Simulation summary

Calculations on a (112̄0)-oriented slab of ordered Mg₀.₅Zn₀.₅Se (approximately 8 Å thick, with Te on the outermost Se sites) with DFT (PBEsol) yield an electron affinity χ of 3.61 eV.
Calculations on AlBN₂ (112̄0) [P3m1, trigonal] (slab thickness = 7.2 Å) with HSE06@PBE yield an ionization potential of 5.82 eV.
With MACE-MPA-0 (machine-learned potential), we obtain for ScY₃B₈ [P6/mmm, hexagonal] an elastic stiffness constant C44 of 125.5 GPa, a highest zone-center phonon frequency of the computed cell of 697.6 cm^-1, an alloy formation enthalpy from the P6/mmm parent compounds ScB₂ and YB₂ of 27.83 meV per atom, a ν_VRH of 0.172, a speed of sound (longitudinal, polycrystalline) of 8.587 km s⁻¹ and a shear sound speed (polycrystalline) of 5.407 km s⁻¹.
With DFT (PBE), we obtain for a C substitutional on N (C_N) (4-fold site) in BaSiN₂ [P2₁/c, monoclinic] (1 of 16 replaced) a total spin magnetic moment of the cell of 0.999 μ_B and a maximum site-projected spin moment of 0.299 μ_B.
With HSE06@PBE, we obtain for GaCaGeH (112̄0) [P3m1, trigonal] (slab thickness = 8.3 Å) a calculated min. direct gap of 1.193 eV.
Calculations on the (11-20) surface of InAl2Sb3 [P3m1] (6.7 Å film) with HSE06@PBE yield a calculated Eg of 0.66 eV.
Calculations on a neutral Te monovacancy (V_Te) (next to 2 Mo and 1 Re) in ReMoS₂Te₂ [Imm2, orthorhombic] (pure-element reservoirs, 24-atom supercell) with PET-MAD-S 1.6 (machine-learned potential) yield a formation energy E_f of 2.01 eV.
Calculations on zinc-blende SnC [F4̄3m, cubic] with DFT (PBE) yield a double refraction (ne − no) of 0.000.
Calculations on YSc2In3N6 [C2/m] with DFT (PBEsol) yield a lowest zone-center optical phonon frequency (negative if imaginary) of 118.9 cm^-1.
With PBE+D3(BJ), we obtain for a P substitutional on S (P_S) (site 1 of 5) in Sn₃S₅Se [P3m1, trigonal] (1 of 20 replaced) a substitution energy E_sub of 2.02 eV.
Calculations on rock-salt ScSb (001) [Fm3̄m, cubic] (slab thickness = 8.8 Å) with DFT (PBEsol) (remark: doubtful: it includes the strain energy of another functional's geometry) yield an E_surf of 0.72 J/m².
Calculations on GaIn₂N₃ [P3m1, trigonal] with WC yield a calculated HOMO-LUMO gap of 0.000 eV.
With r2SCAN+D3(BJ), we obtain for a two-dimensional crystal of Bi2Te3-type In₂Te₃ (1-layer) a work function of 5.56 eV.
Calculations on a P substitutional on S (P_S) (site 4 of 4) in ordered Hf₀.₅Ti₀.₅S₂ [Pc, monoclinic] (1 of 16 replaced) with optB88-vdW (remark: doubtful: it includes the strain energy of another functional's geometry) yield a substitution energy E_sub of 2.17 eV.
Calculations on Hf₂N₂S [P6₃/mmc, hexagonal] with PET-OMAD-S (machine-learned potential) yield a formation energy of -1.90 eV per atom.
Calculations on a sheet of Bi2Sb2SeTe5 [Pm] (2 layers) with PBE+D3(BJ) yield a hole effective mass mh* harmonically averaged over directions of 0.258 mₑ.